DFT results

r²SCAN gives MgZnMo2O8 (space group C2/m) a volume per atom of 13 Å^3/atom.
HSE06 gives CuGa4As3S2 (space group I-4m2) a volume per atom of 21 Å^3/atom.